DFT results

Ta2Si [I4/mcm], free-standing 1.76 nm thick (101) film, 27 atomic layers, both faces Ta-terminated and cut 0.34 Å above the next Si layer, 300 K, current along [1-1-1]; PBEsol on rescaled r2SCAN geometries (remark: not checked against measurements); width-normalized ballistic conductance 5.74 G₀/nm; ballistic conductance per unit cross-sectional area 0.254 ×10¹⁵ S/m²; ballistic conductance per area normalized to the bulk value 0.574; fraction of bulk conductivity at the same constant scattering time 0.266
Os2Al3 intermetallic [I4/mmm, no. 139], freestanding 0.22-nm-thick (110)-oriented thin film, 1 monolayer, 300 K, transport along [1-10]; r²SCAN (remark: not checked against measurements; magnetic here, unlike the bulk, perhaps spuriously); width-normalized ballistic conductance 3.25 G₀/nm; ballistic conductance per unit cross-sectional area 1.15 ×10¹⁵ S/m²; ballistic conductance per area normalized to the bulk value 2.05; fraction of bulk conductivity at the same constant scattering time 2.24; majority-spin ballistic conductance fraction G_maj/(G_maj + G_min) 42 %
Au [Fm-3m], free-standing 0.71 nm thick (111) film, 3 atomic layers, with 6.8 N atoms/nm² adsorbed in an ordered layer on the top face, 300 K, current along [1-21]; r²SCAN (remark: not checked against measurements; the adsorbed layer is unstable against desorbing as molecules); width-normalised ballistic conductance for a chemical potential shift of -0.2 eV 5.28 G₀/nm; width-normalised ballistic conductance for a chemical potential shift of -0.1 eV 5.50 G₀/nm; width-normalised ballistic conductance for a chemical potential shift of +0.1 eV 5.10 G₀/nm; width-normalised ballistic conductance for a chemical potential shift of +0.2 eV 3.82 G₀/nm
WSi2 (tungsten silicide) [I4/mmm, no. 139], freestanding 1.14-nm-thick (110)-oriented thin film, 5 atomic layers thick, top surface covered by an ordered oxygen overlayer at 5.6 atoms nm⁻², T = 300 K, current ∥ [1-1-1]; RPBE on rescaled r2SCAN geometries (remark: not checked against measurements); width-normalized ballistic conductance 5.65 G₀/nm; ballistic conductance per unit cross-sectional area 0.382 ×10¹⁵ S/m²; ballistic conductance per area normalized to the bulk value 2.40; fraction of bulk conductivity at the same constant scattering time 0.970; ballistic conductance relative to the clean film along the same crystal direction 0.899
TiSi2 (titanium silicide) [Cmcm, no. 63], freestanding 0.71-nm-thick (001)-oriented thin film, number of atomic layers: 4, T: 300 K, transport axis: [100]; PBEsol on rescaled r2SCAN geometries (remark: not checked against measurements); width-normalised ballistic conductance for a chemical potential shift of -0.2 eV 4.78 G₀/nm; width-normalised ballistic conductance for a chemical potential shift of -0.1 eV 4.75 G₀/nm; width-normalised ballistic conductance for a chemical potential shift of +0.1 eV 4.49 G₀/nm; width-normalised ballistic conductance for a chemical potential shift of +0.2 eV 3.51 G₀/nm
TaN (tantalum nitride) [P-6m2, no. 187], freestanding 1.3-nm-thick (0001)-oriented thin film, conduction along [1-100] at 300 K, ordered array of 6.7 nitrogen adatoms per nm² on the upper face of 9 atomic layers ending in tantalum on both sides; PBEsol + non-self-consistent spin-orbit coupling on rescaled r2SCAN geometries (remark: not checked against measurements; a slightly lower magnetic state may exist); width-normalized ballistic conductance 6.95 G₀/nm; ballistic conductance per unit cross-sectional area 0.417 ×10¹⁵ S/m²; ballistic conductance per area normalized to the bulk value 22.0; fraction of bulk conductivity at the same constant scattering time 20.0
NbSi2 (niobium silicide) [P6_222, no. 180], freestanding 0.43-nm-thick (10-11)-oriented thin film, 11-layer slab, Si-terminated on both sides, outermost Si–Si interlayer spacing 0.67 Å before relaxation, transport along [11-2-3] at 300 K; RPBE on rescaled r2SCAN geometries (remark: not checked against measurements; the relaxation wasn't fully converged; functionals differ widely on its moments; very sensitive to the Fermi level); width-normalized ballistic conductance 1.16 G₀/nm; ballistic conductance per unit cross-sectional area 0.207 ×10¹⁵ S/m²; ballistic conductance per area normalized to the bulk value 0.564; fraction of bulk conductivity at the same constant scattering time 0.186; majority-spin ballistic conductance fraction G_maj/(G_maj + G_min) 44 %
Al3Ti intermetallic [I4/mmm, no. 139], freestanding 0.91-nm-thick (112)-oriented thin film, Al3Ti-type (D0₂₂), 4 atomic layers, at 300 K, current direction [1-10]; PBEsol on rescaled r2SCAN geometries (remark: not checked against measurements; functionals differ widely on its moments); width-normalised ballistic conductance for a chemical potential shift of -0.2 eV 6.41 G₀/nm; width-normalised ballistic conductance for a chemical potential shift of -0.1 eV 5.41 G₀/nm; width-normalised ballistic conductance for a chemical potential shift of +0.1 eV 4.15 G₀/nm; width-normalised ballistic conductance for a chemical potential shift of +0.2 eV 4.49 G₀/nm
Ti [P6_3/mmc, no. 194], freestanding 0.67-nm-thick (10-11)-oriented thin film, 6 atomic layers, both surfaces Ti-terminated and cleaved 0.37 Å above the next layer, T = 300 K, transport along [11-2-3]; PBEsol on rescaled r2SCAN geometries (remark: not checked against measurements; functionals differ widely on its moments); width-normalised ballistic conductance for a chemical potential shift of -0.2 eV 3.71 G₀/nm; width-normalised ballistic conductance for a chemical potential shift of -0.1 eV 2.88 G₀/nm; width-normalised ballistic conductance for a chemical potential shift of +0.1 eV 3.50 G₀/nm; width-normalised ballistic conductance for a chemical potential shift of +0.2 eV 3.52 G₀/nm
Nb3Al intermetallic [Pm-3n, no. 223], freestanding 1.01-nm-thick (110)-oriented thin film, 11 atomic planes, Nb termination top and bottom, bulk-truncated d12(Nb–Al) = 0.92 Å, 300 K, I ∥ [1-10]; PBEsol on rescaled r2SCAN geometries (remark: not checked against measurements; functionals differ widely on its moments); width-normalised ballistic conductance for a chemical potential shift of -0.2 eV 9.53 G₀/nm; width-normalised ballistic conductance for a chemical potential shift of -0.1 eV 9.17 G₀/nm; width-normalised ballistic conductance for a chemical potential shift of +0.1 eV 6.80 G₀/nm; width-normalised ballistic conductance for a chemical potential shift of +0.2 eV 4.24 G₀/nm
NbAs [I41md], free-standing 0.68 nm thick (112) film, 6 atomic layers, unlike faces with the top one Nb-terminated, with 3.2 F atoms/nm² adsorbed in an ordered layer on the top face, 300 K, current along [1-10]; RPBE on rescaled r2SCAN geometries (remark: not checked against measurements; functionals differ widely on its moments; very sensitive to the Fermi level); width-normalised ballistic conductance for a chemical potential shift of -0.2 eV 1.81 G₀/nm; width-normalised ballistic conductance for a chemical potential shift of -0.1 eV 1.57 G₀/nm; width-normalised ballistic conductance for a chemical potential shift of +0.1 eV 2.00 G₀/nm; width-normalised ballistic conductance for a chemical potential shift of +0.2 eV 2.51 G₀/nm
NiSi (nickel silicide) [Pnma, no. 62], freestanding 1.11-nm-thick (001)-oriented thin film, 16-atomic-layer slab, both surfaces Si-terminated, unrelaxed spacing of 0.59 Å to the subsurface Ni layer, ordered O adlayer (5.9 atoms/nm²) on the top surface, T = 300 K, transport along [010]; r²SCAN (remark: not checked against measurements); width-normalised ballistic conductance for a chemical potential shift of -0.2 eV 6.01 G₀/nm; width-normalised ballistic conductance for a chemical potential shift of -0.1 eV 5.79 G₀/nm; width-normalised ballistic conductance for a chemical potential shift of +0.1 eV 5.91 G₀/nm; width-normalised ballistic conductance for a chemical potential shift of +0.2 eV 5.71 G₀/nm